Simulation summary

| Compound | Symmetry | Case | Functional | Remark | Mean first-shell distance at the In site [Å] |
|---|---|---|---|---|---|
| Pt$_3$In$_3$Sn$_2$ | Pm | - | PBEsol | - | 3.134 |
| YScIn2N4 | Cm | - | r²SCAN | - | 2.348 |
| In4Al4NP7 | Cm | on the lattice of Ga4Al4NP7 | PBE | doubtful: the result may have an error that comes from the set-up or the analysis | 2.396 |
| In2B4N3P3 | Cm | - | PBEsol | - | 2.169 |
| ScInO3 | Cm | - | PBEsol | - | 2.155 |
| In2NP | P3m1 | at 1.5 GPa | LDA | doubtful: the result may have an error that comes from the set-up or the analysis | 2.273 |
| AlIn3O6 | Pm | - | PBEsol | - | 2.185 |
| In$_6$N$_2$As$_3$Sb | P3m1 | - | LDA | doubtful: the result may have an error that comes from the set-up or the analysis | 2.440 |